DFT (r2SCAN) run on InAl3Ga2N6 [Cm] finished: formation energy referenced to the Cm phases of InGa5N6 and InAl5N6 = -1.585 meV per atom